| Crystal | Symmetry | Case | Functional | Remark | Result |
|---|---|---|---|---|---|
| MgCN2 | R-3m, No. 166 | +2.25% shear deformation between [11-20] and [1-100] | r2SCAN meta-GGA | without LO-TO splitting | highest Γ-point phonon frequency 2143 cm-1 |
| 3R-MoSe2 | R3m | +1.5% uniaxial strain along [11-20] | GFN1-xTB (tight binding) | - | strain-induced change in total energy 1.629 meV per atom; stress along the uniaxial loading direction (positive for tension) 1.688 GPa |
| MoScN3 | Ama2, No. 40 | biaxial ε∥ = +3%, (100) plane | rMS-RPBEl | - | strain-induced change in total energy 10.15 meV per atom; direction-averaged in-plane stress σip (positive for tension) 3.930 GPa |
| Ga2AgKS4 | I-42m, No. 121 | - | PET-MAD-S 1.6 (machine-learned potential) | - | ΔHf -0.82 eV atom⁻¹ |